DFT results

Formula & Functional & Remark & Result \\
\hline
ZrSi2 on InGaP2(001) & r2SCAN meta-GGA & - & γ_int -0.55 J/m2 \\
crystalline Ti3NbN4 on amorphous HfO2 with 4.5 O/nm² between them & r2SCAN meta-GGA & a learned potential made the glass & work function Φ of the detached electrode 5.937 eV \\
ZrN(100) deposited on NdPO4(010) & r2SCAN+rVV10 & - & shortest distance across the interface 2.26 angstrom; interfacial dipole energy -0.40 eV \\
SrHfO3/BiScO3 heterojunction on a (001) KNbO3 substrate & a dielectric-dependent hybrid + spin-orbit coupling & - & valence band offset (SrHfO3 relative to BiScO3) -1.336 eV; calculated Eg(SrHfO3) 6.318 eV; calculated Eg(BiScO3) 3.518 eV \\
Nb(111) deposited on cubic HfO2(111) & r2SCAN+rVV10 & - & shortest distance across the interface 2.06 angstrom; interfacial dipole energy 0.14 eV \\
In(110) deposited on La2O2Se(01-11) & r2SCAN+rVV10 & - & shortest distance across the interface 2.32 angstrom; interfacial dipole energy 0.91 eV \\
KLaS2(0001) with a TiTe2(0001) overlayer & r2SCAN+rVV10 with HSE06 band edges & this method failed a lab check: a barrier's change between two metals on one substrate & Schottky barrier to the conduction band 3.10 eV; Schottky barrier to the valence band 0.35 eV \\
film of a-Zr0.6Nb0.4O2.2 on GaN & dielectric-dependent PBE0 & a learned potential made the glass & calculated forbidden gap width of the dielectric 5.256 eV \\